With r2SCAN, we obtain for HfCoRuIn [#216] a Co-site μ$_{spin}$ magnitude (incl. SOC) of 1.00 Bohr magnetons.
Calculations on La$_{6}$AuZn$_{2}$ [#69] with r2SCAN yield a La-site μ$_{spin}$ magnitude (incl. SOC) of 0.25 Bohr magnetons and a total spin magnetic moment with spin-orbit coupling of 3.60 μB per formula unit.
With r2SCAN, we obtain for Co$_{2}$Ni$_{3}$Pt$_{2}$ [#12] a Co-site μ$_{spin}$ magnitude (incl. SOC) of 2.09 Bohr magnetons, a Ni-site μ$_{spin}$ magnitude (incl. SOC) of 0.83 Bohr magnetons, a Pt-site μ$_{spin}$ magnitude (incl. SOC) of 0.37 Bohr magnetons and a total spin magnetic moment with spin-orbit coupling of 6.92 μB per formula unit.
Calculations on PuO$_{2}$(SeO$_{3}$) [#11] with r2SCAN+rVV10 yield a Pu-site μ$_{spin}$ magnitude (incl. SOC) of 1.55 Bohr magnetons and a total spin magnetic moment with spin-orbit coupling of 1.91 μB per formula unit.
Calculations on K$_{2}$NpSnS$_{4}$ [#10] with r2SCAN+rVV10 yield a Np-site μ$_{spin}$ magnitude (incl. SOC) of 2.83 Bohr magnetons.
With r2SCAN, we obtain for Cs$_{3}$CaNp$_{2}$O$_{9}$ [#164] a Np-site μ$_{spin}$ magnitude (incl. SOC) of 0.47 Bohr magnetons.
With r2SCAN, we obtain for U2Mn3Si5 [P4/mnc] a U-site μ$_{spin}$ magnitude (incl. SOC) of 1.99 Bohr magnetons and a Mn-site μ$_{spin}$ magnitude (incl. SOC) of 2.12 Bohr magnetons.
With r2SCAN+rVV10, we obtain for Na$_{2}$AgOsCl$_{8}$ [#10] an Os-site μ$_{spin}$ magnitude (incl. SOC) of 1.29 Bohr magnetons.
Calculations on NaGdTe$_{4}$ [#125] with r2SCAN+rVV10 yield a Gd-site μ$_{spin}$ magnitude (incl. SOC) of 7.04 Bohr magnetons.
Calculations on NH$_{4}$NiWSe$_{4}$ [#1] with r2SCAN+rVV10 yield a Ni-site μ$_{spin}$ magnitude (incl. SOC) of 0.72 Bohr magnetons.
With r2SCAN, we obtain for V4WCr3 [Pmmm] a Cr-site μ$_{spin}$ magnitude (incl. SOC) of 1.49 Bohr magnetons and a total spin magnetic moment with spin-orbit coupling of 1.52 μB per formula unit.
Calculations on K$_{2}$CoPt$_{2}$O$_{6}$ [#12] with r2SCAN+U yield a Co-site μ$_{spin}$ magnitude (incl. SOC) of 2.61 Bohr magnetons and a total spin magnetic moment with spin-orbit coupling of 3.00 μB per formula unit.
With r2SCAN+rVV10, we obtain for K2MnHf3S8 [R3m] a Mn-site μ$_{spin}$ magnitude (incl. SOC) of 4.32 Bohr magnetons.
Calculations on Na$_{3}$Ti$_{2}$VTe$_{6}$ [#12] with r2SCAN+rVV10 yield a Ti-site μ$_{spin}$ magnitude (incl. SOC) of 0.69 Bohr magnetons, a V-site μ$_{spin}$ magnitude (incl. SOC) of 2.45 Bohr magnetons and a total spin magnetic moment with spin-orbit coupling of 4.03 μB per formula unit.
With r2SCAN+rVV10, we obtain for Rb₂Ce₂US₆ [C2/m] a Ce-site μ$_{spin}$ magnitude (incl. SOC) of 0.97 Bohr magnetons and a U-site μ$_{spin}$ magnitude (incl. SOC) of 1.77 Bohr magnetons.
Calculations on Fe$_{2}$Ni$_{3}$Ir$_{5}$ [#12] with r2SCAN yield a Fe-site μ$_{spin}$ magnitude (incl. SOC) of 3.17 Bohr magnetons.
Calculations on CePtSi [#109] with r2SCAN yield a Ce-site μ$_{spin}$ magnitude (incl. SOC) of 0.83 Bohr magnetons.
Calculations on ScZr$_{2}$Au [#99] with r2SCAN yield a Sc-site μ$_{spin}$ magnitude (incl. SOC) of 0.24 Bohr magnetons and a total spin magnetic moment with spin-orbit coupling of 0.81 μB per formula unit.
Calculations on K3LaU2S6 [C2/m] with r2SCAN+rVV10 yield a U-site μ$_{spin}$ magnitude (incl. SOC) of 2.42 Bohr magnetons and a total spin magnetic moment with spin-orbit coupling of 5.77 μB per formula unit.
Calculations on K$_{2}$TlCrI$_{6}$ [#148] with r2SCAN+U+rVV10 yield a Cr-site μ$_{spin}$ magnitude (incl. SOC) of 3.26 Bohr magnetons.
Calculations on Ba2ZnUSe5 [Cmc21] with r2SCAN+rVV10 yield a U-site μ$_{spin}$ magnitude (incl. SOC) of 1.84 Bohr magnetons.
Calculations on BaLaPuO$_{6}$ [#163] with r2SCAN yield a Pu-site μ$_{spin}$ magnitude (incl. SOC) of 1.06 Bohr magnetons and a total spin magnetic moment with spin-orbit coupling of 0.96 μB per formula unit.
Calculations on LiUTiSe$_{4}$ [#74] with r2SCAN yield a U-site μ$_{spin}$ magnitude (incl. SOC) of 1.96 Bohr magnetons, a Ti-site μ$_{spin}$ magnitude (incl. SOC) of 0.82 Bohr magnetons and a total spin magnetic moment with spin-orbit coupling of 2.91 μB per formula unit.
Calculations on Yb4Bi3 [I-43d] with r2SCAN+rVV10 yield an Yb-site μ$_{spin}$ magnitude (incl. SOC) of 0.12 Bohr magnetons and a total spin magnetic moment with spin-orbit coupling of 0.47 μB per formula unit.